First-principles data

According to LAK on r2SCAN geometries, an O atom (bonded to 1 In and 2 Ga; 3.95 Å from the defect) at interstitial H (charge +1; as a hydroxyl; nearest metals Ga at 2.4 Å, In at 2.6 Å, Zn at 2.7 Å, Zn at 2.7 Å and Ga at 2.9 Å) in amorphous InGaZnO₄ generated with a cooling rate of 3 K/ps (remark: such values missed their lab check; a learned potential made the glass) has a NQCC C_Q for ¹⁷O of 5.40 MHz.